Simulation summary

Q: What does DFT (r2SCAN) give for NbMn4Rh (F-43m)?
A: The formation energy from the elements is -0.04 eV atom⁻¹.

Task: estimate the DFT (r2SCAN) result for YSnF7 (P2_1, no. 4).
Answer: mean Y Bader volume 11.8 Å^3, mean Sn Bader volume 9.2 Å^3 and mean F Bader volume 15.4 Å^3

Task: estimate the hybrid DFT (HSE06) result for Ba2GdUO6 (Fm-3m).
Answer: maximum absolute site-projected moment within Gd spheres 6.84 μ_B and maximum absolute site-projected moment within U spheres 0.87 μ_B

Task: estimate the DFT (r2SCAN) result for Sc2Cr2Ge2C (I4/mmm).
Answer: Sc 3d partial density of states at the Fermi level per eV per Sc atom 0.67, Cr 3d partial density of states at the Fermi level per eV per Cr atom 0.90, Ge 4s partial density of states at the Fermi level per eV per Ge atom 0.019, Ge 4p partial density of states at the Fermi level per eV per Ge atom 0.22 and C 2p partial density of states at the Fermi level per eV per C atom 0.19